Calculated properties

HISS gives a near-interface oxygen vacancy in the Al$_{2}$O$_{3}$/In-terminated InAs(001) stack (4.5 Å into the amorphous Al2O3 from interface 2, the lower cation-terminated (001) face of InAs against Al2O3, at a site bonded to 3 Al) (remark: one site in one model; one charge is only metastable; the same calculation in HSE06 missed its lab check) an E(+1/0) − E$_{V}$, with E$_{V}$ of InAs of 0.59 eV.

r²SCAN gives Pd$_{2}$Al$_{3}$ [P$\bar{3}$m1, no. 164] (D513 structure, in shear on (11-20) along [0001], other stresses relaxed) (remark: the indices depend on the axes' setting, which may be turned 180° about c from the usual one) a τ$_{true}$ at shear strain γ = 1.4% of 1.02 GPa, a τ$_{true}$ at shear strain γ = 3.5% of 2.52 GPa, a τ$_{true}$ at shear strain γ = 7% of 4.85 GPa, a τ$_{true}$ at shear strain γ = 10.5% of 6.99 GPa, a τ$_{true}$ at shear strain γ = 14% of 8.59 GPa and a τ$_{true}$ at shear strain γ = 17.5% of 9.44 GPa.

r2SCAN+rVV10 predicts that Ga/W(100) (single adatom) (remark: this method missed its lab check on barriers; the slab's magnetism may be an artefact) has a lowest hopping diffusion barrier of 1.302 eV, a second-lowest directional hopping barrier for surface diffusion of 1.614 eV and an adatom–substrate atom exchange barrier of 2.067 eV.

PBEsol on HSE06 geometries predicts that the strontium-germanium pair (Sr$_{\mathrm{Zr}}$–Ge$_{\mathrm{Zr}}$) in monoclinic zirconia [P2$_{1}$/c, no. 14] (charge -1, spin 1/2, about C1 symmetry) (remark: this charge is never the stable one) has a total spin population on the Ge atoms of 0.00 electrons, a total spin population on the O atoms of 1.01 electrons, a total spin population on the Sr atoms of 0.01 electrons and a total spin population on the Zr atoms of -0.01 electrons.

LAK on r2SCAN geometries gives Al-doped GaP (F-43m, 7.7×10²⁰ cm⁻³, 3.12% of Ga sites substituted) (periodic array of neutral dopants, at the undoped r2SCAN lattice, no spin-orbit coupling) (remark: not checked against measurements) a position of the L conduction-band minimum relative to E$_{c}$ before doping of 0.230 eV, a change in L-valley energy upon doping, measured from the conduction band edge of 0.020 eV and an E$_{c}$(Γ) − E$_{CBM}$ in the undoped host of 0.665 eV.

PBEsol on HSE06 geometries predicts that the vacancy-scandium pair (V$_{\mathrm{O}}$–Sc$_{\mathrm{Hf}}$) in ordered Hf$_{0.5}$Zr$_{0.5}$O$_{2}$ [Pc, no. 7] (polar orthorhombic phase, Hf and Zr in alternate (001) planes, charge +2, spin 1/2, on the O site with 2 Hf and 1 Zr at a mean 2.11 Å, about C1 symmetry) has a total spin population on the Hf atoms of -0.01 electrons, a total spin population on the O atoms of 1.04 electrons, a total spin population on the Sc atoms of -0.01 electrons and a total spin population on the Zr atoms of -0.02 electrons.

HSE06 predicts that Sc on Al's site in Al8SbAs7 [F-43m] (an ordered alloy, on the 16e site with 4 As neighbours at a mean 2.48 Å, with the pure elements as reservoirs) (remark: a hybrid suits this metal reservoir poorly; not checked against measurements) has a formation energy with the Fermi level at midgap of -0.61 eV, a thermodynamically stable charge state at E$_{F}$ = E$_{VBM}$ + E$_{g}$/2 of 0.00 e and an E$_{f}$(q = 0, E$_{F}$ = E$_{VBM}$) of -0.61 eV.

DD-PBE0 on HSE06 geometries gives the oxygen-silicon pair (O$_{\mathrm{i}}$–Si$_{\mathrm{La}}$) in hexagonal lanthanum oxide (charge +2, spin 1/2, about Cs symmetry, nucleus: O with 1 O at 1.32 Å and 5 La at 2.58 to 3.20 Å, 1.32 Å from the atom with the most spin) an isotropic hyperfine parameter a for ¹⁷O of -30.4 MHz, an anisotropic ¹⁷O hyperfine coupling constant b (A∥ = a + 2b) of -63.9 MHz, an eQV_zz/h at the ¹⁷O nucleus of -14.1 MHz and a net unpaired spin inside the atomic Voronoi polyhedron of 0.353 electrons.

HSE06 gives a Si dangling-bond site backed by three N and substituted with Sb, near the interface of Si$_{3}$N$_{4}$ on the polar orientations of GaN (5.1 Å into the amorphous Si3N4 from interface 2, the N face, (000-1), of GaN against Si3N4) (remark: one site in one model; this method missed its lab check) a 121Sb isotropic hyperfine interaction at the main spin-bearing atom, charge state -1 of -161.5 MHz.

HSE06 ΔSCF on r2SCAN+rVV10 geometries gives an N atom (in C2H6N; bonded to 2 C, and to Al of the surface) of reacted HfCp(NMe2)3 (split into C9H17HfN2 (on Al and N) and C2H6N (on Al)) on bare AlN(10-10) (coverage 0.59 per nm²) (remark: its lab check passed, but had no case like this; other products may be lower) a N 1s binding energy (referenced to the vacuum level of the adsorbate-free surface, calibrated to one measured line) of 402.25 eV and a ΔE$_{B}$(N 1s) relative to the substrate line of 1.13 eV.

r2SCAN ΔSCF on r2SCAN+rVV10 geometries gives a Si atom (bonded to 3 H and N, and to 2 Mo of the surface) of intact adsorbed SiH3(NMe2) on bare Mo(110) (coverage 0.89 per nm²) (remark: not checked against measurements; at best metastable, as a reacted form is lower) a core-level Si 2p3/2 binding-energy shift (relative to Si bonded to 3 H and N in gaseous SiH3(NMe2), after adding the adsorbate-free surface's work function) of -1.75 eV, an initial-state part of the Si 2p3/2 shift (relative to Si bonded to 3 H and N in gaseous SiH3(NMe2), after adding the adsorbate-free surface's work function) of 1.42 eV and a final-state (screening) part of the Si 2p3/2 shift (relative to Si bonded to 3 H and N in gaseous SiH3(NMe2), after adding the adsorbate-free surface's work function) of -3.17 eV.

DD-PBE0 on HSE06 geometries predicts that the hydrogen-nitrogen pair (H$_{\mathrm{i}}$–N$_{\mathrm{As}}$) in cubic gallium arsenide (charge 0, spin 1/2, about C3v symmetry, nucleus: As with 4 Ga at 2.45 to 2.46 Å, 10.3 Å from the atom with the most spin, mean of 3 alike) has a ⁷⁵As nuclear quadrupole coupling constant of 1.92 MHz and a net unpaired spin inside the atomic Voronoi polyhedron of 0.002 electrons.

r²SCAN predicts that the silicon-cadmium pair (Si$_{\mathrm{Ga}}$–Cd$_{\mathrm{Ga}}$) in wurtzite gallium nitride [P6$_{3}$mc, no. 186] (charge 0, C1 symmetry, local vibrational mode: the 3rd highest of 10 found about its light atoms, mainly a stretch of N-Si) (remark: the defect has a further local mode, which wasn't calculated; may lie within the host's longitudinal optical band) has a normalized kinetic energy distribution (KED) weight in the mode for a neighboring N atom 1.78 Å away from the defect's Si of 0.57, a KE(defect Si)/KE(mode) of 0.15, a normalized kinetic energy distribution (KED) weight in the mode for a neighboring N atom 1.79 Å away from the defect's Si of 0.02 and a kinetic energy fraction of the mode localized on a N atom near the defect of 0.02.

RPBE gives Pd on Nb's site next to a vacancy of Nb in Nb [Im-3m] (in the lowest form on its migration path) (remark: the same calculation in PBEsol missed its lab check) an Ω$_{rel}$ of -11.1 Å3.

G0W0@ωB97X-D3(BJ)//ωB97X-D3(BJ) predicts that gaseous TeH(NiPr2) (name: (diisopropylamido)hydridotellurium) has a binding energy of the occupied level numbered 1 from the HOMO, degenerate sets counted once of 8.0 eV.

HSE06 gives an iridium dopant on an aluminum site (Ir$_{\mathrm{Al}}$) in corundum (alumina) (charge -3, spin 1/2, about C1 symmetry, nucleus: Ir with 3 O at 1.98 to 2.25 Å, part of the defect and with the most spin) (remark: transition-metal guests' couplings missed their lab check; this charge is never the stable one; much of the isotropic part may be the PAW potential's error; the PAW potential made test molecules' isotropic parts too large; the orbital term is left out, and may be large; the isotropic part lacks core polarization; in a test radical the isotropic part was over 25% off the all-electron value) a smallest-magnitude principal value of the ¹⁹³Ir hyperfine tensor of 240 MHz, an intermediate-magnitude principal value of the ¹⁹³Ir hyperfine tensor of 269 MHz and a principal ¹⁹³Ir hyperfine coupling constant (largest in magnitude) of 299 MHz.

harmonic transition-state theory on RPBE//rev-vdW-DF2 predicts that HCl* dissociation to Cl* + H* on Si-terminated tetragonal WSi$_{2}$(112) at a preadsorbed Cl density of 8.0 nm⁻² (1.24 nm² cell) (remark: the surface itself rearranges; the layer rearranges into a lower form than its reference; the layer has a lower arrangement that the search missed; counts from the reactant's rearranged layer; may include a further rebuilding of the surface; the reactant is unbound in this method, so this means little) has a 200 °C forward rate constant, log10(k/s⁻¹) of 2.2, a 300 °C forward rate constant, log10(k/s⁻¹) of 3.8 and a 400 °C forward rate constant, log10(k/s⁻¹) of 4.9.

r2SCAN-D4/SMD//B3LYP-D4 with no outer waters and a literature proton hydration energy gives the aqueous half-reaction [Cu(C6H8N3O2)(H2O)4]⁺ + e⁻ ⇌ [Cu(C6H8N3O2)(H2O)] + 3 H2O (ligand, in any protonation state: L-histidinate) (remark: the same calculation in ωB97M-V/SMD missed its lab check; the method's mean absolute error on like measurements is 0.26 V) a standard-state reduction potential referenced to SHE of -0.12 V.

RPBE//rev-vdW-DF2 predicts that the reaction CoCl2* → CoCl* + Cl* on Co/Si-terminated CoSi(100) precovered with 6.8 CH3 per nm² (1.17 nm² cell) (remark: the layer rearranges into a higher form than its reference, and a lower one may exist; the barrier may be too high, as the path starts above the reactants' lowest state) has an activation energy from the adsorbed reactant of 0.50 eV and an E$_{a}$ of the reverse step, with the products adsorbed apart as the reference of 0.84 eV.

r²SCAN gives Sn substituted at the Ni position in non-crystalline Ni$_{50}$Ta$_{50}$ (mean over sites) (remark: not checked against measurements; a learned potential made the glass; only 2 sites gave a value; sites were chosen for an easy hop of the host's atom) an energy gained on bringing a Ni vacancy from far away to a neighbouring site of 0.33 eV.

PBEsol ΔSCF on HSE06 geometries predicts that a Si atom (bonded to 3 N at 1.76 to 2.03 Å; 3.7 Å from the defect's centre; 5.4 Å into the amorphous Si3N4 from the other interface) at an N vacancy (charge -3; 5.8 Å into the amorphous Si3N4 from the interface) in a stack of layer of SiO$_{2}$ on top of Si$_{3}$N$_{4}$ (remark: atoms' shifts narrowly missed their lab check; one small model of the interface; atoms move off their sites; a lower structure may be missing; the frozen core made Si's shifts 12% too large in test molecules) has a Si 2p core-level shift relative to the same atom in the defect-free structure of -3.17 eV, a Si 2p binding-energy shift excluding final-state screening, vs. the same atom with no defect of -3.04 eV and a final-state relaxation contribution to the Si 2p BE shift vs. the same atom with no defect of -0.13 eV.

r2SCAN+rVV10 predicts that the band of the Si-O stretch of OH bonded to Hf and Si (one mode per cell) at the reacting site before the step O-HfCl3* + H2Se → O-HfCl2(SeH)* + HCl (earlier: HfCl4 binds at O-H and loses Cl as HCl) on hydroxylated (101) face of α-cristobalite SiO$_{2}$ with 4.9 OH nm⁻² present as single silanols (1.6 nm² cell) (remark: not checked against measurements; less sure, as it couples to atoms that were held) has an I$_{IR}$ per cell (E ⊥ surface) of 49 km/mol.

DD-RSH-CAM gives argon at an interstitial site (Ar$_{\mathrm{i}}$) in Bi$_{3}$SbTe$_{6}$ [R$\bar{3}$m, no. 166] (an ordered alloy) (remark: a lower state may be missing; this method missed its lab check) an only stable charge state of 0.00 e.

ωB97M-V/SMD//B3LYP-D4 predicts that hydrolysis of the Ge–Se bond in the GeSe cluster model GeH$_{2}$(OH)-SeGeH$_{3}$ by H2O in aqueous solution (3 further explicit waters, in pure water, direct path with no adduct) (remark: this method missed its lab check; the change with temperature is unreliable) has a maximum Gibbs energy rise from the reactants or any minimum to a later transition state at 80 °C of 84.0 kJ/mol, a per-bond log10 TST rate (rate in s⁻¹) in water alone at T = 80 °C of 0.4, a maximum Gibbs energy rise from the reactants or any minimum to a later transition state at 160 °C of 98.4 kJ/mol and a per-bond log10 TST rate (rate in s⁻¹) in water alone at T = 160 °C of 1.1.

rev-vdW-DF2 gives C migration toward the surface in the Si/Ti-terminated C54-TiSi$_{2}$(131) slab (axes a < b < c, 1.4 C atoms/nm², from its most stable site 2.15 to 4.3 Å deep to that up to 2.15 Å deep) (remark: not checked against measurements) an overall activation energy (no ZPE) of 0.63 eV, a ΔE$_{ZPE}$ (transition state minus initial state) of -0.03 eV and a kinetic prefactor (300 °C) of 8.5e+12 s⁻¹.

TASK gives V_O with added F near the a-ZrO$_{2}$/a-Al$_{2}$O$_{3}$ interface (0.1 Å into the amorphous Al2O3 from interface 1) (remark: one site in one model; a metastable level in HSE06; the defect moves or rebonds away from this site; includes a wider rearrangement of the stack; the same calculation in HSE06 missed its lab check) a trap energy E$_{T}$ − E$_{V}$ for the +1/0 transition, with respect to the a-ZrO$_{2}$ valence band of 4.20 eV.

r2SCAN on HSE06 geometries gives the fluorine-chlorine pair (F$_{\mathrm{i}}$–Cl$_{\mathrm{C}}$) in 4H-silicon carbide (4H polytype, charge -1, spin 1/2, on the hexagonal site of C, about C1 symmetry, nucleus: F with 1 Si at 1.77 Å, part of the defect, 2.84 Å from the atom with the most spin) (remark: in a test radical the isotropic part was over 25% off the all-electron value) an isotropic ¹⁹F hyperfine coupling constant of -2.13 MHz and an axial component b of the fluorine-19 hyperfine interaction (A∥ = a$_{iso}$ + 2b) of 1.38 MHz.

HISS predicts that the AsGaIn≡As• defect near the interface of Al$_{2}$O$_{3}$ on As-ended In$_{0.5}$Ga$_{0.5}$As(001) (1.3 Å into the In0.5Ga0.5As from interface 1, the upper As-terminated (001) face of In0.5Ga0.5As against Al2O3, total charge 0, reaction: As-H + HCl → As-Cl + H2) (remark: one path at one site in one model; a lower spin state wasn't relaxed; not checked against measurements) has a ΔE(∞), reactants and products each at infinite separation of 0.18 eV.

r2SCAN on HSE06 geometries predicts that Fe on Ga's site next to In on Ga's site in beta-Ga2O3 [C2/m] (charge 0, spin 5/2, on the Ga site with 6 O at a mean 2.00 Å and the Ga site with 6 O at a mean 2.00 Å, about C1 symmetry, nucleus: O with 2 Ga at 1.84 Å and 1 Fe at 1.97 Å, 1.97 Å from the atom with the most spin) (remark: in a test radical the isotropic part was over 25% off the all-electron value) has an isotropic hyperfine parameter a for ¹⁷O of -18.1 MHz and an anisotropic ¹⁷O hyperfine coupling constant b (A∥ = a + 2b) of -1.84 MHz.

HISS gives an arsenic dopant on an oxygen site (As$_{\mathrm{O}}$) in cubic indium oxide (net spin 0 μB at charge +3 and 1 μB at charge +2, in a metastable form at charge +3) (remark: it has rearranged away from the named sites; a lower electronic state was found; one charge is never the lowest (negative U); from an extrapolated curve; such values missed their lab check) an E$_{rel}$ (q = +2, from the q = +3 geometry) of 2.06 eV.

binary-encounter-Bethe (BEB) theory on G0W0 levels//ωB97X-D3(BJ) predicts that gaseous FeCpMe(CO) (name: carbonyl(cyclopentadienyl)(methyl)iron) (remark: not checked against measurements) has a 8 eV total electron ionisation (EI) cross-section of 0.0265 Å², a 10 eV total electron ionisation (EI) cross-section of 0.581 Å², a 12 eV total electron ionisation (EI) cross-section of 1.60 Å², a 15 eV total electron ionisation (EI) cross-section of 3.63 Å², a 20 eV total electron ionisation (EI) cross-section of 7.98 Å² and a 30 eV total electron ionisation (EI) cross-section of 14.7 Å².

LDA predicts that a parallel bilayer heterojunction with GaSe beneath CdCl$_{2}$ sliding into the AbbA CaB state from the AbbA BcA state (sites lettered from the bottom, anions in capitals, strained to a common lattice) (remark: not checked against measurements; the LDA lacks long-range dispersion) has an interlayer binding energy (in AbbA CaB stacking) of 7.77 meV/Å².